Calculated properties

formula, case, functional, remark, NQCC C_Q for ¹⁷O [MHz], quadrupolar asymmetry
InGaZnO4 in a low-density amorphous state at 4.75 g/cm³, "O atom (bonded to 2 Ga and 1 Zn; 2.74 Å from the defect) at interstitial H (charge -1; as a hydroxyl; nearest metals Ga at 2.3 Å, In at 2.6 Å, Zn at 3.0 Å, Ga at 3.1 Å and In at 3.1 Å)", r²SCAN, "such values missed their lab check; a learned potential made the glass; metals trap two of the electrons, and in HSE06 such forms are almost never as stable as charge +1", 5.22, 0.57